Calculated properties

Task: estimate the r2SCAN molecular dynamics result for one impact of a neutral 25 eV Ar atom on SiO$_{2}$ α-quartz (0001) surface with 9.7 geminal SiOH per square nanometre after addition of 5.6 HCl per square nanometre (incident along the normal, on a line that passes 1.41 Å from Cl 2.6 Å above the top and 1.92 Å from H 2.7 Å above the top, slab at 0 K, depths below the host's highest atom, negative above it) (remark: the total energy wasn't well conserved; one trajectory, not a mean).
Answer: kinetic energy of the projectile at t = 34 fs 16.23 eV, kinetic energy of the projectile at t = 41.3 fs 16.19 eV, kinetic energy of the projectile at t = 86.8 fs 4.76 eV, kinetic energy of the projectile at t = 234.8 fs 0.96 eV, kinetic energy of the projectile at t = 341.4 fs 1.15 eV and kinetic energy of the projectile at t = 467.9 fs 1.27 eV